HSE06 on r²SCAN geometries gives an O atom (bonded to 2 In and 2 Zn; 2.69 Å from the defect) at an O vacancy holding two H (charge 0; as two H on metals; the missing O was bonded to 3 In and 1 Ga; nearest metals Ga at 1.7 Å, In at 2.1 Å, In at 2.3 Å, In at 2.6 Å and Zn at 3.4 Å) in amorphous InGaZnO4 (remark: such values missed their lab check; a learned potential made the glass) a C_Q(¹⁷O) of 4.19 MHz.

LAK on r²SCAN geometries gives an O atom (bonded to 1 In, 1 Ga and 2 Zn; 2.96 Å from the defect) at interstitial H (charge +1; as a hydroxyl; nearest metals In at 2.5 Å, Zn at 2.5 Å, In at 2.7 Å, In at 2.7 Å and Zn at 2.7 Å) in amorphous In-Ga-Zn oxide (In:Ga:Zn = 1:1:2) (remark: such values missed their lab check; a learned potential made the glass) a C_Q(¹⁷O) of -2.13 MHz.

r²SCAN with semicore states gives an O atom (bonded to 3 In at 2.05 to 2.11 Å) in amorphous In2O3 (defect-free, quenched sample 3) (remark: such values missed their lab check; a learned potential made the glass) a C_Q(¹⁷O) of 5.04 MHz.

LAK on r²SCAN geometries predicts that an O atom (bonded to 1 In, 2 Ga and 1 Zn at 1.99 to 2.25 Å) in amorphous In-Ga-Zn-O (In:Ga:Zn = 3:1:2) (pristine, quenched model 7) (remark: such values missed their lab check; a learned potential made the glass; the sign means little, as η is near 1) has a C_Q(¹⁷O) of -3.02 MHz.

LAK on r²SCAN geometries predicts that an O atom (bonded to 3 In and 1 Zn; 3.97 Å from the defect) at an O vacancy holding two H (charge +2; as one H on metal and a hydroxyl; the missing O was bonded to 2 In, 1 Ga and 1 Zn; nearest metals In at 1.6 Å, Ga at 2.4 Å, In at 2.5 Å, Zn at 2.8 Å and In at 3.7 Å) in amorphous In-Ga-Zn-O (In:Ga:Zn = 4:1:1) (remark: such values missed their lab check; a learned potential made the glass; the sign means little, as η is near 1) has a C_Q(¹⁷O) of 2.93 MHz.

DFT-r2SCAN gives an O atom (bonded to 2 In and 1 Zn; to 2 In and 2 Zn without the defect; 1.49 Å from the defect) at interstitial H (charge -1; as a hydroxyl; nearest metals Zn at 2.2 Å, Zn at 2.3 Å, Zn at 2.4 Å, Zn at 2.6 Å and In at 2.8 Å) in amorphous In-Zn oxide (In:Zn = 1:3) (remark: such values missed their lab check; a learned potential made the glass; it may ionize in a larger cell; metals trap two of the electrons, and in HSE06 such forms are almost never as stable as charge +1) a C_Q(¹⁷O) of 4.38 MHz and an asymmetry parameter of the nuclear quadrupole interaction of 0.34.

HSE06 on r²SCAN geometries gives an O atom (bonded to 1 In and 3 Ga; 3.09 Å from the defect) at an O vacancy holding two H (charge +2; as one H on metal and a hydroxyl; the missing O was bonded to 1 In and 2 Ga; nearest metals Ga at 1.6 Å, Ga at 2.0 Å, In at 2.6 Å, Ga at 3.2 Å and Ga at 3.3 Å) in amorphous In-Ga-Zn oxide (In:Ga:Zn = 1:4:1) (remark: such values missed their lab check; a learned potential made the glass) a C_Q(¹⁷O) of -2.54 MHz.

DFT-r2SCAN gives an O atom (bonded to 1 In, 1 Ga and 1 Zn at 1.88 to 2.07 Å) in amorphous In-Ga-Zn oxide (In:Ga:Zn = 2:2:1) (defect-free, quenched sample 3) (remark: such values missed their lab check; a learned potential made the glass) a C_Q(¹⁷O) of 5.68 MHz and an asymmetry parameter of the nuclear quadrupole interaction of 0.63.

r²SCAN with semicore states predicts that an O atom (bonded to 3 In and 1 Zn at 1.94 to 2.28 Å) in amorphous In-Ga-Zn-O (In:Ga:Zn = 4:2:3) (pristine, quenched model 4) (remark: such values missed their lab check; a learned potential made the glass) has a C_Q(¹⁷O) of 1.75 MHz.

LAK on r²SCAN geometries predicts that an O atom (bonded to 4 Zn at 1.95 to 2.04 Å) (the higher in coupling of 2 such) in a-InZnO (In:Zn = 1:5) (pristine, quenched model 1) (remark: such values missed their lab check; a learned potential made the glass) has a C_Q(¹⁷O) of 2.57 MHz.

DFT-r2SCAN predicts that an O atom (bonded to 1 In and 3 Ga; 2.95 Å from the defect) at an O vacancy (charge 0; the missing O was bonded to 1 In, 1 Ga and 1 Zn; nearest metals Ga at 1.6 Å, Zn at 1.6 Å, In at 2.0 Å, In at 3.5 Å and Ga at 3.6 Å) in amorphous In-Ga-Zn-O (In:Ga:Zn = 2:1:2) (remark: such values missed their lab check; a learned potential made the glass) has a C_Q(¹⁷O) of -2.29 MHz and an asymmetry parameter of the nuclear quadrupole interaction of 0.20.

LAK on r²SCAN geometries predicts that an O atom (bonded to 3 Ga; 3.99 Å from the defect) at interstitial H (charge -1; as H on metal; nearest metals Ga at 1.7 Å, Ga at 1.8 Å, Ga at 3.2 Å, Ga at 3.3 Å and Ga at 3.6 Å) in a-GaZnO (Ga:Zn = 2:1) (remark: such values missed their lab check; a learned potential made the glass; usually not the lowest form at this charge; includes a lasting rearrangement of the glass) has a C_Q(¹⁷O) of 4.11 MHz.